4H-silicon carbide, pair made of Si-site Be and an O interstitial, 4H polytype, charge -1, spin 1/2, on the quasi-cubic site of Si, about Cs symmetry by DD-PBE0 on HSE06 geometries → net spin on all the Be atoms 0.01 electrons, net spin on all the C atoms 0.83 electrons, net spin on all the O atoms 0.09 electrons, net spin on all the Si atoms 0.08 electrons
β-gallium(III) oxide (C2/m), pair made of Ga-site Be and Ga-site Mg, charge -1, spin 1/2, on the Ga site with 4 O at a mean 1.84 Å and the Ga site with 6 O at a mean 2.00 Å, about C1 symmetry by HSE06 → net spin on all the Be atoms -0.01 electrons, net spin on all the Ga atoms -0.01 electrons, net spin on all the Mg atoms 0.00 electrons, net spin on all the O atoms 1.03 electrons
wurtzite gallium nitride (P63mc), pair made of Ga-site Mn and a Be interstitial, charge +1, spin 5/2, about Cs symmetry by HSE06 → net spin on all the Be atoms 0.02 electrons, net spin on all the Ga atoms 0.11 electrons, net spin on all the Mn atoms 4.52 electrons, net spin on all the N atoms 0.34 electrons